a-Ga-Zn-O (cation ratio Ga:Zn = 5:1), Ga atom (bonded to 5 O at 1.92 to 2.04 Å), quenched, defect-free, sample ID 4; HSE06 on r²SCAN geometries (remark: such values missed their lab check; a learned potential made the glass); quadrupole coupling C_Q of ⁷¹Ga 10.8 MHz
amorphous oxide with a metal composition of In:Ga:Zn = 2:3:1, Ga atom (bonded to 5 O at 1.86 to 1.95 Å), quenched, defect-free, sample ID 8; r²SCAN (remark: such values missed their lab check; a learned potential made the glass); quadrupole coupling C_Q of ⁷¹Ga 17.0 MHz; field-gradient asymmetry η 0.27
a-In-Ga-O (cation ratio In:Ga = 2:1), Ga atom (bonded to 5 O at 1.88 to 2.05 Å), quenched, defect-free, sample ID 7; HSE06 on r²SCAN geometries (remark: such values missed their lab check; a learned potential made the glass); quadrupole coupling C_Q of ⁷¹Ga -14.0 MHz
amorphous oxide with a metal composition of In:Ga:Zn = 3:1:1, Ga atom (with a share of the trapped electrons; neighbours O at 1.87, 1.94 and 2.11 Å; nearest metal Zn at 2.33 Å; 1.09 Å from the defect) at an O vacancy with one H 3.9 Å away (charge -1; as H on metal; the missing O was bonded to 2 In and 1 Zn; the metals nearest to the vacant site are Ga at 1.1 Å, Zn at 1.8 Å, Zn at 2.0 Å, In at 3.3 Å and Zn at 3.4 Å); HSE06 on r²SCAN geometries (remark: such values missed their lab check; a learned potential made the glass; it may ionize in a larger cell; metals trap two of the electrons, and in HSE06 such forms are almost never as stable as charge +1; the sign means little, as η is near 1); quadrupole coupling C_Q of ⁷¹Ga 36.6 MHz; field-gradient asymmetry η 0.97
a-In-Ga-O (cation ratio In:Ga = 1:2), Ga atom (bonded to 5 O; 3.50 Å from the defect) at interstitial H (charge -1; as H on metal; nearest metals Ga at 1.8 Å, In at 2.1 Å, In at 2.4 Å, In at 3.3 Å and Ga at 3.5 Å); HSE06 on r²SCAN geometries (remark: such values missed their lab check; a learned potential made the glass; usually not the lowest form at this charge; includes a lasting rearrangement of the glass); quadrupole coupling C_Q of ⁷¹Ga 15.3 MHz
a-Ga-Zn-O (cation ratio Ga:Zn = 1:5), Ga atom (bonded to 4 O; 2.54 Å from the defect) at an O vacancy with one H 2.4 Å away (charge -1; as H on metal; the missing O was bonded to 4 Zn; the metals nearest to the vacant site are Zn at 1.6 Å, Zn at 1.6 Å, Zn at 1.8 Å, Zn at 2.3 Å and Zn at 3.2 Å); r²SCAN (remark: such values missed their lab check; a learned potential made the glass; the structure isn't a minimum in HSE06; it may ionize in a larger cell; metals trap two of the electrons, and in HSE06 such forms are almost never as stable as charge +1); quadrupole coupling C_Q of ⁷¹Ga -14.5 MHz; field-gradient asymmetry η 0.48
Ga2O3 with an amorphous structure, Ga atom (bonded to 5 O; 3.04 Å from the defect) at an O vacancy (charge +2; the missing O was bonded to 3 Ga; nearest metals Ga at 2.4 Å, Ga at 2.7 Å, Ga at 2.8 Å, Ga at 3.0 Å and Ga at 3.0 Å); r²SCAN (remark: such values missed their lab check; a learned potential made the glass); quadrupole coupling C_Q of ⁷¹Ga -17.8 MHz; field-gradient asymmetry η 0.40
a-In-Ga-O (cation ratio In:Ga = 1:5), Ga atom (bonded to 4 O; 3.95 Å from the defect) at an O vacancy (charge +2; the missing O was bonded to 2 In and 2 Ga; nearest metals Ga at 1.7 Å, Ga at 2.2 Å, In at 2.5 Å, In at 2.9 Å and Ga at 3.1 Å); LAK on r²SCAN geometries (remark: such values missed their lab check; a learned potential made the glass; includes a lasting rearrangement of the glass); quadrupole coupling C_Q of ⁷¹Ga 25.1 MHz
a-Ga-Zn-O (cation ratio Ga:Zn = 1:2), Ga atom (bonded to 4 O; 2.59 Å from the defect) at interstitial H (charge +1; as a hydroxyl; nearest metals Zn at 2.3 Å, Zn at 2.5 Å, Ga at 2.6 Å, Zn at 2.8 Å and Zn at 2.9 Å); LAK on r²SCAN geometries (remark: such values missed their lab check; a learned potential made the glass); quadrupole coupling C_Q of ⁷¹Ga 17.3 MHz
a-Ga-Zn-O (cation ratio Ga:Zn = 2:1), Ga atom (bonded to 4 O; to 5 O without the defect; 2.22 Å from the defect) at an O vacancy (charge 0; the missing O was bonded to 2 Ga and 2 Zn; nearest metals Zn at 2.1 Å, Ga at 2.2 Å, Ga at 2.2 Å, Zn at 2.3 Å and Ga at 3.5 Å); r²SCAN (remark: such values missed their lab check; a learned potential made the glass); quadrupole coupling C_Q of ⁷¹Ga -18.5 MHz; field-gradient asymmetry η 0.48
amorphous Ga-Zn oxide (Ga:Zn = 1:1), Ga atom (bonded to 4 O; 3.84 Å from the defect) at an O vacancy holding one H (charge +1; as H on metal; the missing O was bonded to 1 Ga and 3 Zn; nearest metals Zn at 2.0 Å, Zn at 2.0 Å, Ga at 2.1 Å, Zn at 2.1 Å and Ga at 3.2 Å); LAK on r²SCAN geometries (remark: such values missed their lab check; a learned potential made the glass); quadrupole coupling C_Q of ⁷¹Ga -13.6 MHz
amorphous InGaZnO4, Ga atom (bonded to 4 O; 3.63 Å from the defect) at an O vacancy with one H 2.3 Å away (charge -1; as H on metal; the missing O was bonded to 1 In and 2 Ga; the metals nearest to the vacant site are Ga at 1.5 Å, Zn at 1.6 Å, Zn at 2.3 Å, Ga at 2.5 Å and Ga at 3.0 Å); LAK on r²SCAN geometries (remark: such values missed their lab check; a learned potential made the glass; metals trap two of the electrons, and in HSE06 such forms are almost never as stable as charge +1); quadrupole coupling C_Q of ⁷¹Ga 16.1 MHz
amorphous oxide with a metal composition of In:Ga:Zn = 1:1:2, Ga atom (bonded to 4 O; 2.90 Å from the defect) at an O vacancy with one H 3.7 Å away (charge -1; as H on metal; the missing O was bonded to 2 Ga and 1 Zn; the metals nearest to the vacant site are Zn at 1.4 Å, In at 1.9 Å, Zn at 2.3 Å, Ga at 3.0 Å and Zn at 3.3 Å); LAK on r²SCAN geometries (remark: such values missed their lab check; a learned potential made the glass; metals trap two of the electrons, and in HSE06 such forms are almost never as stable as charge +1; the sign means little, as η is near 1); quadrupole coupling C_Q of ⁷¹Ga 11.4 MHz
amorphous In-Ga-Zn oxide (In:Ga:Zn = 2:1:2), Ga atom (bonded to 4 O; 3.57 Å from the defect) (the lower in coupling of 2 such) at an O vacancy (charge 0; the missing O was bonded to 2 In and 1 Zn; nearest metals In at 1.7 Å, In at 1.9 Å, Zn at 2.0 Å, Zn at 2.9 Å and Ga at 3.6 Å); HSE06 on r²SCAN geometries (remark: such values missed their lab check; a learned potential made the glass); quadrupole coupling C_Q of ⁷¹Ga -17.1 MHz
amorphous oxide with a metal composition of In:Ga:Zn = 2:1:3, Ga atom (bonded to 4 O; 2.60 Å from the defect) at an O vacancy holding two H (charge +2; as one H on metal and a hydroxyl; the missing O was bonded to 1 Ga and 3 Zn; nearest metals Zn at 1.9 Å, Zn at 2.0 Å, Zn at 2.3 Å, Ga at 3.1 Å and Zn at 3.4 Å); LAK on r²SCAN geometries (remark: such values missed their lab check; a learned potential made the glass); quadrupole coupling C_Q of ⁷¹Ga -11.1 MHz
amorphous oxide with a metal composition of In:Ga:Zn = 1:4:1, Ga atom (bonded to 4 O at 1.83 to 1.91 Å) (the highest in coupling of 3 such), quenched, defect-free, sample ID 8; HSE06 on r²SCAN geometries (remark: such values missed their lab check; a learned potential made the glass); quadrupole coupling C_Q of ⁷¹Ga 12.3 MHz
amorphous oxide with a metal composition of In:Ga:Zn = 1:3:6, Ga atom (bonded to 5 O; 3.68 Å from the defect) at interstitial H (charge +1; as a hydroxyl; nearest metals Ga at 2.4 Å, Ga at 2.5 Å, Zn at 2.8 Å, In at 3.4 Å and Zn at 3.5 Å); LAK on r²SCAN geometries (remark: such values missed their lab check; a learned potential made the glass); quadrupole coupling C_Q of ⁷¹Ga 26.9 MHz
amorphous oxide with a metal composition of In:Ga:Zn = 1:1:4, Ga atom (bonded to 4 O; 3.08 Å from the defect) at an O vacancy holding two H (charge 0; as two H on metals; the missing O was bonded to 2 In and 2 Zn; nearest metals In at 2.0 Å, Zn at 2.1 Å, Zn at 2.2 Å, In at 2.9 Å and Ga at 3.1 Å); HSE06 on r²SCAN geometries (remark: such values missed their lab check; a learned potential made the glass); quadrupole coupling C_Q of ⁷¹Ga 20.9 MHz
amorphous In-Ga-Zn oxide (In:Ga:Zn = 5:1:3), Ga atom (bonded to 4 O; 3.34 Å from the defect) at an O vacancy (charge +2; the missing O was bonded to 2 In and 1 Ga; nearest metals In at 1.4 Å, In at 2.5 Å, Zn at 2.9 Å, Ga at 3.0 Å and Zn at 3.3 Å); LAK on r²SCAN geometries (remark: such values missed their lab check; a learned potential made the glass; includes a lasting rearrangement of the glass; the sign means little, as η is near 1); quadrupole coupling C_Q of ⁷¹Ga -17.4 MHz
amorphous In-Ga-Zn oxide (In:Ga:Zn = 3:2:1), Ga atom (bonded to 4 O at 1.80 to 1.88 Å), defect-free, quenched sample 8; r²SCAN (remark: such values missed their lab check; a learned potential made the glass; the sign means little, as η is near 1); quadrupole coupling C_Q of ⁷¹Ga -15.5 MHz; field-gradient asymmetry η 0.98